First-principles data

crystal	system	theory	remark	most stable charge state for EF at the valence band maximum of monoclinic ZrO2 [e]	equilibrium charge state q for EF at the monoclinic ZrO2 CBM [e]
interstitial H near the monoclinic ZrO2(001)/amorphous SiO2 interface	distance to interface 1 = 0.4 Å, in a-SiO2, CN(O) = 1 at q = +1, CN(Zr) = 2 at q = -1	r²SCAN	one site in one model; shallow levels aren't counted; its depth differs with its charge	1	-1